Calculated properties

When the band of the Hf-O stretch of OH bonded to Hf (mixed with the Zr-O stretch of O bonded to Hf and Zr; one mode per cell) at the reacting site after the step Hf-O-H* + ZrCl4 → Hf-O-ZrCl3* + HCl (earlier: HfCl4 binds at O-H and loses Cl as HCl, then H2O replaces the grafted group's Cl with OH, releasing HCl (three times)) on α-cristobalite SiO$_2$(101) with a single-silanol density of 4.9 nm⁻² (1.6 nm² cell) is calculated with r2SCAN+rVV10 (remark: such values missed their lab check in r2SCAN+rVV10; the product may have lower forms), the vibrational frequency in the harmonic approximation is 637 1/cm and the harmonic wavenumber with deuterium substituted for hydrogen is 623 1/cm. We ran GGA-PBEsol on the band of the scissor of BH2 bonded to two Si (one mode per cell) at the reacting site after the step B2H6(g) → BH3* + BH3(g) (at the two atoms of one dimer (bare Si and bare Si)) on Si(001)-2×1 with all other surface sites capped by H (2.4 nm² cell) (remark: the product may have lower forms) and found that its vibrational frequency in the harmonic approximation is 1006 1/cm. When the germanium-silicon pair (Ge$_{Si}$–Si$_{N}$) in beta-Si$_3$N$_4$ (P6$_3$/m) (charge +3, Cs symmetry, local vibrational mode: the 3rd highest of 4, mostly of atoms other than the defect's Si, in a phonon gap) is calculated with RPBE at r2SCAN's lattice (remark: its lab check passed, but had no case like this; may lie within the host's longitudinal optical band), the vibrational frequency in the harmonic approximation is 775 1/cm. When the band of the rock of CH3 bonded to C (mixed with the twist of CH2 bonded to C and Zn; wag of CH2 bonded to C and Zn; the lower in wavenumber of 2 such; 2 modes per cell) at the reacting site after the step O-H* + ZnEt2 → O-ZnEt* + C2H6 on hydroxylated monoclinic HfO2(-111), with 2.3 terminal OH and 2.3 bridging OH per nm² (1.3 nm² cell) is calculated with GGA-PBEsol (remark: such values missed their lab check in r2SCAN+rVV10; the product may have lower forms), the intensity-weighted centroid of the harmonic frequencies is 907 1/cm. When Al on Si's site next to interstitial F in 4H-SiC (P63mc) (4H polytype, charge 0, Cs symmetry, local vibrational mode: the 2nd highest of 4, mostly of atoms other than the defect's F and Al, in a phonon gap) is calculated with PBEsol at r2SCAN's lattice (remark: its lab check passed, but had no case like this), the vibrational frequency in the harmonic approximation is 700 1/cm.